When an Mo atom inserted into amorphous SrTiO3 (0 charge state, average over supercells) is calculated with DD-PBE0 on r2SCAN geometries (remark: not checked against measurements; a learned potential made the glass; a saddle is unconfirmed; an electronic state is unsure), the barrier to migrate 10 Å from its lowest site is 4.00 eV.
We ran DD-PBE0 on r2SCAN geometries on an extra Ir atom in amorphous Y2O3 (charge 0, mean over cells) (remark: not checked against measurements; a learned potential made the glass) and found that its barrier to migrate 10 Å from its lowest site is 3.14 eV.